Al₃NPAs in P3m1, substitutional Te on the P site, 1-in-4 replacement by GGA-PBE (remark: doubtful: it includes the strain energy of another functional's geometry) => ΔE_sub 1.5 eV
NaAlSi in P4/nmm, substitutional Ga on the Al site, 1-in-8 replacement by LDA (remark: doubtful: it includes the strain energy of another functional's geometry) => ΔE_sub 0.2 eV
α-magnesium bismuthide in P3̄m1, substitutional Sb on the Mg site (6-fold site), 1-in-18 replacement by SCAN (remark: doubtful: it includes the strain energy of another functional's geometry) => ΔE_sub 1.3 eV
rock-salt yttrium phosphide, substitutional Ba on the Y site, 1-in-16 replacement by r²SCAN => ΔE_sub 3.0 eV
ThGeO4 in I41/amd, La substituting for Th, 1 in 6 by PET-OMat-S (machine-learned potential) => ΔE_sub 2.9 eV
Sr2ZrTiO6 in I4/m, Bi substituting for Zr, 1 in 4 by PET-OMat-S (machine-learned potential) => ΔE_sub 8.3 eV
1T-hafnium disulfide in P3̄m1, substitutional Ti on the Hf site, 1-in-9 replacement by PET-MAD-S 1.6+D3(BJ) (machine-learned potential) => ΔE_sub 1.0 eV
CdHgS₂ in P4̄m2, substitutional Au on the Cd site, 1-in-8 replacement by SevenNet-l3i5+D3(BJ) (machine-learned potential) => ΔE_sub 2.0 eV
Zr₂CSn MAX phase, substitutional N on the C site, 1-in-8 replacement by GGA-PBE (remark: doubtful) => ΔE_sub -1.4 eV
SnSi₂ in P3m1, substitutional Al on the Si site (site 6 of 8), 1-in-32 replacement by GGA-PBE (remark: doubtful: it includes the strain energy of another functional's geometry) => ΔE_sub 0.0 eV
BiSeI (bismuth selenoiodide) in Pnma, substitutional S on the I site, 1-in-8 replacement by r²SCAN+D3(BJ) => ΔE_sub 1.9 eV
Sn₂Si₃C₄Ge in Cm, substitutional B on the C site (site 3 of 4), 1-in-12 replacement by r²SCAN+D3(BJ)-ATM (remark: doubtful: it includes the strain energy of another functional's geometry) => ΔE_sub -0.8 eV
CoCuAl₂ in Cmmm, substitutional Li on the Cu site (next to 6 Al and 4 Co), 1-in-9 replacement by LDA => ΔE_sub 0.8 eV
Bi₃SbSeTe₅ in P1, substitutional Pb on the Bi site (next to 1 Se and 5 Te), 1-in-9 replacement by SevenNet-0+D3(BJ) (machine-learned potential) => ΔE_sub -0.1 eV
L12 NbCo₃ in Pm3̄m, substitutional Zr on the Nb site, 1-in-8 replacement by GGA-PBE (remark: doubtful: it includes the strain energy of another functional's geometry) => ΔE_sub 0.0 eV
C (carbon), substitutional Si impurity in a sheet, +3.2% in-plane biaxial strain, 1 in 32 substituted by LAK (remark: doubtful: it includes the strain energy of another functional's geometry) => ΔE_sub 2.8 eV
AgGaTe2 in I-42d, Pb substituting for Ag, 1 in 8 by PBE+D3 (remark: doubtful: the cell isn't fully relaxed) => ΔE_sub 1.1 eV
Hf₃Ge₂ in P4/mbm, substitutional Zr on the Hf site (4-fold site), 1-in-18 replacement by GGA-PBEsol (remark: doubtful: it includes the strain energy of another functional's geometry) => ΔE_sub -0.2 eV
HfSiC₂ in Cmc2₁, substitutional Ga on the Si site, (101̄0) biaxial strain ε∥ = +1.5% (ordered-cell indexing), 1 of 8 sublattice sites by r²SCAN (remark: doubtful: it includes the strain energy of another functional's geometry) => ΔE_sub 1.6 eV
TaBGe2 in P3m1, Ga substituting for Ge (7-fold site), 1 in 18 by GGA-PBEsol => ΔE_sub 0.3 eV
Ti3AlC2 in P63/mmc, V substituting for Ti (3-fold site), 1 in 24 by GGA-PBEsol => ΔE_sub 0.3 eV
half-Heusler ScNiSb, substitutional Si on the Sb site, 1-in-8 replacement by GGA-PBE => ΔE_sub 0.7 eV
Rh3Pb2Se2 in R-3m, Mn substituting for Pb (6-fold site), 1 in 8 by MACE-MPA-0 (machine-learned potential) => ΔE_sub 0.8 eV
Na₄HgP₂ in R3̄m, substitutional Sn on the P site, 1-in-8 replacement by PET-OMat-S (machine-learned potential) => ΔE_sub 1.3 eV